Simulation summary

Formula  Space group  System  Functional  Remark  Result
CuAu-type In0.5Ga0.5As  -  Be–vacancy defect pair (Be_Ga–Vac_In), atomically ordered alloy  DFT (r2SCAN)  Be_Ga–v_In(-3) can rearrange into a lower defect; Be_Ga–v_In can rearrange into a lower defect; at or just beyond a band edge in HSE06  charge-state transition level (2-/3-) referenced to the VBM 0.48 eV
fischesserite (Ag3AuSe2)  -  substitutional F impurity at the Se site  r²SCAN with HSE06 band edges  -  charge-state transition level (+/-) referenced to the VBM 0.77 eV; charge-state transition level (+/-) under the CBM 0.12 eV
β-Ga2O3  C2/m, no. 12  Hf–Mg defect pair (Hf_Ga–Mg_Ga)  hybrid DFT (HSE06)  -  charge-state transition level (+/0) referenced to the VBM 0.48 eV; charge-state transition level (+/0) under the CBM 3.71 eV
m-HfO2  -  Nb–H defect pair (Nb_Hf–H_i)  hybrid DFT (HSE06)  -  charge-state transition level (2+/+) referenced to the VBM 3.52 eV; charge-state transition level (2+/+) under the CBM 2.16 eV; charge-state transition level (+/0) referenced to the VBM 3.56 eV; charge-state transition level (+/0) under the CBM 2.13 eV; charge-state transition level (0/-) referenced to the VBM 4.26 eV; charge-state transition level (0/-) under the CBM 1.42 eV
ZnGa2Se4  P-42m, no. 111  substitutional Al impurity at the Zn site  r²SCAN with HSE06 band edges  -  charge-state transition level (+/0) referenced to the VBM 2.15 eV; charge-state transition level (+/0) under the CBM 0.02 eV
NaBS2  R-3c, no. 167  S vacancy defect, crystallographic site 18e, x/a = 0.24, y/b = 0, z/c = 0.25  hybrid DFT (HSE06)  -  charge-state transition level (2+/+) referenced to the VBM 0.30 eV; charge-state transition level (2+/+) under the CBM 3.19 eV; charge-state transition level (+/0) referenced to the VBM 1.78 eV; charge-state transition level (+/0) under the CBM 1.71 eV
Ca4GeP4  P42/nmc, no. 137  Ca on the Ge site  r²SCAN with HSE06 band edges  further charges may be stable  charge-state transition level (2+/0) referenced to the VBM 0.30 eV; charge-state transition level (2+/0) under the CBM 0.50 eV; charge-state transition level (0/2-) referenced to the VBM 0.42 eV; charge-state transition level (0/2-) under the CBM 0.38 eV
Sr2BN2F  Pnma  interstitial H  hybrid DFT (HSE06)  -  charge-state transition level (+/-) referenced to the VBM 2.24 eV; charge-state transition level (+/-) under the CBM 1.50 eV
CdInAsS  R3m, no. 160  In vacancy defect  hybrid DFT (HSE06)  further charges may be stable  charge-state transition level (+/0) referenced to the VBM 0.91 eV; charge-state transition level (+/0) under the CBM 0.00 eV
SrCa8As6  R-3, no. 148  H at an interstitial site  DD-RSH-CAM  -  charge-state transition level (+/-) referenced to the VBM 1.05 eV; charge-state transition level (+/-) under the CBM 1.28 eV
wurtzite AlN  -  substitutional Ni impurity at the Al site  DD-RSH-CAM  -  charge-state transition level (+/0) referenced to the VBM 0.52 eV; charge-state transition level (+/0) under the CBM 5.95 eV; charge-state transition level (0/-) referenced to the VBM 2.22 eV; charge-state transition level (0/-) under the CBM 4.25 eV
rutile GeO2  -  O vacancy defect  hybrid DFT (HSE06)  -  charge-state transition level (2+/0) referenced to the VBM 2.63 eV; charge-state transition level (2+/0) under the CBM 1.11 eV